Formula  Space group  System  Theory  Remark  Result
θ-Al2O3  C2/m  Mg on Al's site next to Mg on Al's site, charge 0, spin 1, on the Al site with 6 O at a mean 1.93 Å and the Al site with 6 O at a mean 1.93 Å, about Ci symmetry, nucleus: O with 2 Al at 1.75 to 1.92 Å and 2 Mg at 2.01 to 2.06 Å, 2.83 Å from the atom with the most spin, mean of 2 alike  r²SCAN on HSE06 geometries  in a test radical the isotropic part was over 25% off the all-electron value  isotropic ¹⁷O hyperfine coupling a -2.67 MHz; axial ¹⁷O hyperfine coupling b (A∥ = a + 2b) -3.85 MHz
baddeleyite-type HfO<sub>2</sub>  -  Sn–W defect pair (Sn<sub>Hf</sub>–W<sub>Hf</sub>), charge 0, spin 1, about C1 symmetry, nucleus: O with 1 W at 2.04 Å, 1 Hf at 2.05 Å and 1 Sn at 2.10 Å, 2.04 Å from the atom with the most spin  DD-PBE0 on HSE06 geometries  -  isotropic ¹⁷O hyperfine coupling a 1.67 MHz; axial ¹⁷O hyperfine coupling b (A∥ = a + 2b) -4.15 MHz; quadrupole coupling eQVzz/h of ¹⁷O 3.32 MHz; net spin on the atom (in its Voronoi cell) 0.084 electrons